DFT results

SrV10O15 (Cmce, #64) | r²SCAN+U | crystallographic density Dx 5.00 g/cc | energy relative to competing phases -19 meV atom⁻¹
N4S4O2 (P2_1/c, #14) | r²SCAN+rVV10 | crystallographic density Dx 2.26 g/cc | energy relative to competing phases 414 meV atom⁻¹ | cohesive energy 3.64 eV atom⁻¹
BaCaTi2O6 (I4mm) | r2SCAN | crystallographic density Dx 4.92 g/cc | energy relative to competing phases 46 meV atom⁻¹ | cohesive energy 6.43 eV atom⁻¹
SrMg2Bi2 (P-3m1, #164) | r2SCAN | crystallographic density Dx 5.73 g/cc | energy relative to competing phases -107 meV atom⁻¹ | cohesive energy 2.72 eV atom⁻¹
Mn2VSbO6 (P2_1/c, #14) | r²SCAN+U | crystallographic density Dx 5.80 g/cc | energy relative to competing phases 35 meV atom⁻¹
tetragonal Mg2TiO4 | r2SCAN | crystallographic density Dx 3.55 g/cc | energy relative to competing phases 5 meV atom⁻¹ | cohesive energy 5.94 eV atom⁻¹ [experimental value: density = 3.52 g/cm³ (tetragonal)]
CuPdTe4 (P2/m, #10) | r²SCAN+rVV10 | crystallographic density Dx 7.79 g/cc | energy relative to competing phases 15 meV atom⁻¹ | cohesive energy 3.26 eV atom⁻¹ | DOS(EF) 0.47 per eV per atom
ScTiO3 (R-3, #148) | r²SCAN+U | crystallographic density Dx 4.17 g/cc | energy relative to competing phases 33 meV atom⁻¹
DyAg7Al5 (Imm2, #44) | r2SCAN | crystallographic density Dx 7.74 g/cc | energy relative to competing phases -10 meV atom⁻¹ | DOS(EF) 0.31 per eV per atom
SrCuScSe3 (Cmcm, #63) | r2SCAN | crystallographic density Dx 5.28 g/cc | energy relative to competing phases -29 meV atom⁻¹ | cohesive energy 4.58 eV atom⁻¹
PuNbO4 (C2/c, #15) | r2SCAN | crystallographic density Dx 8.45 g/cc | energy relative to competing phases -81 meV atom⁻¹ | cohesive energy 6.77 eV atom⁻¹ [experimental value: density = 8.29 g/cm³ (monoclinic)]
NaLiNi2I2O12 (P2, #3) | r²SCAN+U+rVV10 | crystallographic density Dx 4.86 g/cc | energy relative to competing phases 72 meV atom⁻¹